{"formula": "ZnO (hexagonal, P63mc) with 6.25% F occupancy on the O site (2.6×10²¹ cm⁻³)", "case": "without spin-orbit coupling, periodic arrangement of neutral dopant atoms, undoped bulk r2SCAN cell dimensions", "xc": "TASK on r²SCAN geometries", "remark": "not checked against measurements", "ratio of doped to pristine band group velocity at the Fermi level, with supercell folding corrected for": 0.99, "retained spectral weight (unfolded band, Fermi surface) [%]": 96, "site-projected band weight on F (Fermi surface) [%]": 2.4, "percentage contribution of the replaced atom to the undoped band at the Fermi level [%]": 3.6}
{"formula": "InGaZnO₄ in the R3m structure with 25% B occupancy of the In positions (dopant density 3.1×10²¹ cm⁻³)", "case": "Ga/Zn layer-ordered crystal, periodic neutral dopants on Cs sites, pristine r2SCAN cell, no SOC", "xc": "TASK on r²SCAN geometries", "remark": "not checked against measurements; the host is distorted throughout the cell", "conduction band velocity normalized to the undoped band's at the level one electron per dopant would reach (corrected for the dopant array's band folding)": 0.95, "spectral weight retained by the unfolded CB at the energy that one electron per dopant would fill it to [%]": 77, "B-projected weight of the conduction band at the EF expected for one electron per dopant [%]": 0.6, "projected weight of the undoped conduction band on the atom to be replaced, at the level one electron per dopant would reach [%]": 5.8}
{"formula": "Ga-doped SiGe (F-43m, 7.3×10²⁰ cm⁻³, 3.12% of Si sites substituted)", "case": "ordered alloy supercell, periodic charge-neutral doping, pristine r2SCAN lattice constants, SOC not included", "xc": "LAK on r²SCAN geometries", "remark": "not checked against measurements", "ratio of doped to pristine band group velocity at the Fermi level, with supercell folding corrected for": 1, "retained spectral weight (unfolded band, Fermi surface) [%]": 90, "site-projected band weight on Ga (Fermi surface) [%]": 4.9, "percentage contribution of the replaced atom to the undoped band at the Fermi level [%]": 1.3}
{"formula": "In₂O₃ (Ia-3) doped on In sites at an atomic ratio Hf/(Hf + In) = 6.25% (1.9×10²¹ cm⁻³)", "case": "ordered array of neutral impurities, 6 nearest-neighbor O, pure host's r2SCAN lattice, local symmetry 2, spin-orbit coupling neglected", "xc": "LAK on r²SCAN geometries", "remark": "not checked against measurements; another form is close in energy, and other methods may prefer it", "ratio of doped to pristine band group velocity at the Fermi level, with supercell folding corrected for": 0.96, "retained spectral weight (unfolded band, Fermi surface) [%]": 95, "site-projected band weight on Hf (Fermi surface) [%]": 1.9, "percentage contribution of the replaced atom to the undoped band at the Fermi level [%]": 3.4}
{"formula": "GaN (hexagonal, P63mc) with 2.78% Te occupancy on the N site (1.2×10²¹ cm⁻³)", "case": "without spin-orbit coupling, periodic arrangement of neutral dopant atoms, undoped bulk r2SCAN cell dimensions", "xc": "TASK on r²SCAN geometries", "remark": "not checked against measurements", "ratio of doped to pristine band group velocity at the Fermi level, with supercell folding corrected for": 0.97, "retained spectral weight (unfolded band, Fermi surface) [%]": 84, "site-projected band weight on Te (Fermi surface) [%]": 0.5, "percentage contribution of the replaced atom to the undoped band at the Fermi level [%]": 1.8}
{"formula": "Cd-doped GaAs (F-43m, 8.1×10²⁰ cm⁻³, 3.7% of Ga sites substituted)", "case": "without spin-orbit coupling, periodic arrangement of neutral dopant atoms, undoped bulk r2SCAN cell dimensions", "xc": "HSE06 on r²SCAN geometries", "remark": "not checked against measurements", "ratio of doped to pristine band group velocity at the Fermi level, with supercell folding corrected for": 0.98, "retained spectral weight (unfolded band, Fermi surface) [%]": 84, "site-projected band weight on Cd (Fermi surface) [%]": 4.8, "percentage contribution of the replaced atom to the undoped band at the Fermi level [%]": 1.0}
{"formula": "F-43m phase of SiGe with C-for-Si substitution at 6.25% of the Si positions (doping level 1.5×10²¹ cm⁻³)", "case": "ordered alloy supercell, periodic charge-neutral doping, pristine r2SCAN lattice constants, SOC not included", "xc": "HSE06 on r²SCAN geometries", "remark": "not checked against measurements", "conduction band velocity normalized to the undoped band's at the level one electron per dopant would reach (corrected for the dopant array's band folding)": 0.93, "spectral weight retained by the unfolded CB at the energy that one electron per dopant would fill it to [%]": 81, "C-projected weight of the conduction band at the EF expected for one electron per dopant [%]": 5.4, "projected weight of the undoped conduction band on the atom to be replaced, at the level one electron per dopant would reach [%]": 3.0}
{"formula": "3C-SiC (F-43m) with Ga on 3.12% of the C sites (1.5×10²¹ cm⁻³)", "case": "periodic array of neutral dopants, at the undoped r2SCAN lattice, no spin-orbit coupling", "xc": "HSE06 on r²SCAN geometries", "remark": "not checked against measurements", "band velocity relative to the undoped band's (corrected for the array's band folding, valence band, at the level that one hole per dopant would reach)": 0.95, "fraction of spectral weight preserved in the unfolded valence band at the energy that one hole per impurity atom would reach [%]": 64, "share of the band on Ga (valence band, at the level that one hole per dopant would reach) [%]": 1.2, "share of the band on the replaced atom before doping (valence band, at the level that one hole per dopant would reach) [%]": 2.3}
{"formula": "P-doped SiGe (F-43m, 8.7×10²⁰ cm⁻³, 3.7% of Si sites substituted)", "case": "ordered alloy supercell, periodic charge-neutral doping, pristine r2SCAN lattice constants, SOC not included", "xc": "LAK on r²SCAN geometries", "remark": "not checked against measurements", "ratio of doped to pristine band group velocity at the Fermi level, with supercell folding corrected for": 0.95, "retained spectral weight (unfolded band, Fermi surface) [%]": 93, "site-projected band weight on P (Fermi surface) [%]": 7.0, "percentage contribution of the replaced atom to the undoped band at the Fermi level [%]": 1.7}
{"formula": "F-43m phase of InAs with Si-for-In substitution at 6.25% of the In positions (doping level 1.1×10²¹ cm⁻³)", "case": "neutral dopants in a periodic supercell, lattice constants fixed at the undoped r2SCAN+rVV10 values, without SOC", "xc": "LAK on r²SCAN geometries", "remark": "not checked against measurements", "ratio of doped to pristine band group velocity at the Fermi level, with supercell folding corrected for": 0.96, "retained spectral weight (unfolded band, Fermi surface) [%]": 81, "site-projected band weight on Si (Fermi surface) [%]": 7.1, "percentage contribution of the replaced atom to the undoped band at the Fermi level [%]": 3.3}
{"formula": "GaN (P63mc) with Ge on 6.25% of the N sites (2.7×10²¹ cm⁻³)", "case": "periodic array of neutral dopants, at the undoped r2SCAN lattice, no spin-orbit coupling", "xc": "r2SCAN meta-GGA", "remark": "not checked against measurements", "band velocity relative to the undoped band's (corrected for the array's band folding, valence band, at the level that one hole per dopant would reach)": 0.97, "fraction of spectral weight preserved in the unfolded valence band at the energy that one hole per impurity atom would reach [%]": 55, "share of the band on Ge (valence band, at the level that one hole per dopant would reach) [%]": 0.2, "share of the band on the replaced atom before doping (valence band, at the level that one hole per dopant would reach) [%]": 4.8}
{"formula": "ZnO (P63mc) with Ga on 2.78% of the Zn sites (1.2×10²¹ cm⁻³)", "case": "periodic array of neutral dopants, at the undoped r2SCAN lattice, no spin-orbit coupling", "xc": "r2SCAN meta-GGA", "remark": "not checked against measurements", "ratio of doped to pristine band group velocity at the Fermi level, with supercell folding corrected for": 1, "retained spectral weight (unfolded band, Fermi surface) [%]": 98, "site-projected band weight on Ga (Fermi surface) [%]": 2.1, "percentage contribution of the replaced atom to the undoped band at the Fermi level [%]": 1.2}
{"formula": "cubic SiC (3C, F-43m) with 3.12% of the silicon atoms replaced by arsenic (1.5×10²¹ cm⁻³)", "case": "without spin-orbit coupling, periodic arrangement of neutral dopant atoms, undoped bulk r2SCAN cell dimensions", "xc": "LAK on r²SCAN geometries", "remark": "not checked against measurements", "ratio of doped to pristine band group velocity at the Fermi level, with supercell folding corrected for": 0.99, "retained spectral weight (unfolded band, Fermi surface) [%]": 99, "site-projected band weight on As (Fermi surface) [%]": 4.7, "percentage contribution of the replaced atom to the undoped band at the Fermi level [%]": 2.3}
{"formula": "tin-doped 4H-SiC (P6_3mc) with [Sn_Si] = 7.6×10²⁰ cm⁻³ (1.56% of that sublattice)", "case": "neutral dopants periodically arranged on hexagonal sites (4 C neighbors, symmetry 3m), undoped lattice constants from r2SCAN, SOC omitted", "xc": "LAK on r²SCAN geometries", "remark": "not checked against measurements; another form is close in energy, and other methods may prefer it", "conduction band velocity normalized to the undoped band's at the level one electron per dopant would reach (corrected for the dopant array's band folding)": 1, "spectral weight retained by the unfolded CB at the energy that one electron per dopant would fill it to [%]": 98, "Sn-projected weight of the conduction band at the EF expected for one electron per dopant [%]": 1.7, "projected weight of the undoped conduction band on the atom to be replaced, at the level one electron per dopant would reach [%]": 1.2}
{"formula": "β-Ga₂O₃ (space group C2/m) doped with 1.6×10²¹ cm⁻³ Sb (4.17% substitution on the Ga sublattice)", "case": "neutral impurity under periodic boundary conditions, site surrounded by 6 O, site-symmetry group m (Cs), cell held at the undoped r2SCAN lattice, without spin-orbit coupling", "xc": "r2SCAN meta-GGA", "remark": "not checked against measurements; another form is close in energy, and other methods may prefer it", "conduction band velocity normalized to the undoped band's at the level one electron per dopant would reach (corrected for the dopant array's band folding)": 0.94, "spectral weight retained by the unfolded CB at the energy that one electron per dopant would fill it to [%]": 81, "Sb-projected weight of the conduction band at the EF expected for one electron per dopant [%]": 3.5, "projected weight of the undoped conduction band on the atom to be replaced, at the level one electron per dopant would reach [%]": 2.0}
{"formula": "Ge:Te (Fd-3m, 3.12 at.% substitutional, N_Te = 1.4×10²¹ cm⁻³)", "case": "periodic dopants in charge state q = 0, undoped lattice parameters from r2SCAN, w/o SOC, CB edge taken as Ec(L)", "xc": "r2SCAN meta-GGA", "remark": "not checked against measurements", "ratio of doped to pristine band group velocity at the Fermi level, with supercell folding corrected for": 1, "retained spectral weight (unfolded band, Fermi surface) [%]": 72, "site-projected band weight on Te (Fermi surface) [%]": 12, "percentage contribution of the replaced atom to the undoped band at the Fermi level [%]": 3.1}